ordered In<sub>0.5</sub>Ga<sub>0.5</sub>As (P3m1, No. 156) by BEEF-vdW (remark: without LO-TO splitting) → maximum zone-center phonon frequency (no LO-TO splitting) 232 cm⁻¹
Hf3TaSiGe (Aem2) by optB86b-vdW (remark: doubtful: it includes the strain energy of another functional's geometry) → formation enthalpy -0.65 eV per atom
VMoNi<sub>8</sub> (P4/m, No. 83), +1.6% uniaxial strain along [100], other dimensions held by PET-OMat-S (machine-learned potential) → strain-induced change in total energy 2.680 meV/atom, uniaxial tensile stress (negative in compression) 4.596 GPa
Ir<sub>5</sub>CoAl<sub>4</sub> (P4/mmm, No. 123), at 10 GPa by PBEsol+DMFT → largest screened d-shell local moment in the paramagnetic phase 1.727 μ_B, instantaneous d-shell moment (maximum over sites) 1.961 μ_B